First-principles data

r2SCAN predicts that Cs2KCd3P3 (P-62m) (temperature: 300) has a maximum directional lattice thermal conductivity at 300 K from the Boltzmann transport equation with r2SCAN of 1.02 W/m·K, a lattice contribution to the thermal conductivity along the least conducting axis at 300 K, calculated by solving the BTE with the r²SCAN functional of 0.57 W/m·K, a κph anisotropy ratio (max/min, 300 K, r2SCAN-BTE) of 1.78, a direction-averaged phonon thermal conductivity of the isotopically pure crystal at 300 K from the Boltzmann transport equation with r2SCAN of 0.87 W/m·K, a ⟨Γ/ω⟩ (phonon BTE, r2SCAN, 300 K) of 4.2 % and a relative coherence contribution to the lattice thermal conductivity at 300 K (BTE, r2SCAN) of 15 %.

r²SCAN+rVV10 predicts that tetragonal NdBi2O4Cl (P4/mmm) (temperature: 300) has a maximum directional lattice thermal conductivity at 300 K from the Boltzmann transport equation with r2SCAN of 10.09 W/m·K, a direction-averaged phonon thermal conductivity of the isotopically pure crystal at 300 K from the Boltzmann transport equation with r2SCAN of 7.30 W/m·K, a four-phonon (4ph) share of scattering among the phonons responsible for heat transport at 300 K from the Peierls–Boltzmann equation in r2SCAN of 9 % and a MFP below which phonons contribute 50% of κ_lat at 300 K (r²SCAN, BTE) of 29.5 nm.

r2SCAN predicts that cubic MgPo (magnesium polonide) (F-43m) (temperature: 300) has a maximum directional lattice thermal conductivity at 300 K from the Boltzmann transport equation with r2SCAN of 10.44 W/m·K, a direction-averaged phonon thermal conductivity of the isotopically pure crystal at 300 K from the Boltzmann transport equation with r2SCAN of 10.46 W/m·K, a four-phonon (4ph) share of scattering among the phonons responsible for heat transport at 300 K from the Peierls–Boltzmann equation in r2SCAN of 21 %, a MFP below which phonons contribute 50% of κ_lat at 300 K (r²SCAN, BTE) of 427.7 nm, a lattice contribution to the thermal conductivity along a at 300 K (Boltzmann transport, r2SCAN functional) of 10.44 W/m·K and a phonon thermal conductivity along b at 300 K from r²SCAN Boltzmann transport calculations of 10.44 W/m·K.